DFT results

compound, space group, method, electron DOS mass mde [m₀], conduction band effective density of states Nc at 300 K [cm^-3], energy of the next same-spin conduction band above the lowest conduction band [eV], spin splitting between the conduction band edges [eV], mh* [m₀], density-of-states mass md* for holes [m₀]
monoclinic Na3Cr2PuS6, "C2/m, monoclinic", r²SCAN, 1.2, 3.4e+19, 0.16, 0.67, 3.9, 3.1